Computed values

gas-phase reaction Zr(NHMe)(NMe2)3 → ZrH(NMe2)3 + HN=CH2 / transition-state theory on CCSD(T)//PBE0-D3(BJ) (remark: not checked against measurements; the saddle lies below the separated products) / log10 of the high-pressure-limit unimolecular rate constant k∞ in s⁻¹ at 200 °C: -6.5 / log10 of the high-pressure-limit unimolecular rate constant k∞ in s⁻¹ at 300 °C: -3.2 / log10 of the high-pressure-limit unimolecular rate constant k∞ in s⁻¹ at 400 °C: -0.8